First-principles data

At the HSE06 level, Si incorporated on the P sublattice in gallium phosphide (charge 0, spin 1/2, about Cs symmetry, nucleus: Ga with 3 P at 2.35 to 2.39 Å and 1 Si at 2.37 Å, 2.37 Å from the atom with the most spin, mean of 2 alike) (remark: probably depends on the cell's size; sensitive to the k-mesh; the isotropic part lacks core polarization) shows a ⁶⁹Ga principal hyperfine coupling constant (smallest in magnitude) of -6.25 MHz, an intermediate-magnitude principal value of the ⁶⁹Ga hyperfine tensor of -26.0 MHz and a ⁶⁹Ga principal hyperfine coupling constant (largest in magnitude) of -27.8 MHz.
At the HSE06 level, Fe on Ga's site next to interstitial H in beta-Ga2O3 in C2/m (charge 0, spin 2, on the Ga site with 6 O at a mean 2.00 Å, about C1 symmetry, nucleus: Ga with 4 O at 1.81 to 1.86 Å, 3.38 Å from the atom with the most spin) (remark: the isotropic part lacks core polarization) shows a ⁶⁹Ga principal hyperfine coupling constant (smallest in magnitude) of 8.57 MHz, an intermediate-magnitude principal value of the ⁶⁹Ga hyperfine tensor of 9.10 MHz and a ⁶⁹Ga principal hyperfine coupling constant (largest in magnitude) of 10.9 MHz.
At the HSE06 level, a Mg–Mn defect pair (Mg_Ga–Mn_Ga) in gallium nitride (charge +1, spin 1, about Cs symmetry, nucleus: Ga with 4 N at 1.89 to 2.06 Å, 3.24 Å from the atom with the most spin, mean of 2 alike) (remark: the isotropic part lacks core polarization) shows a ⁶⁹Ga principal hyperfine coupling constant (smallest in magnitude) of 23.2 MHz, an intermediate-magnitude principal value of the ⁶⁹Ga hyperfine tensor of 23.5 MHz and a ⁶⁹Ga principal hyperfine coupling constant (largest in magnitude) of 28.3 MHz.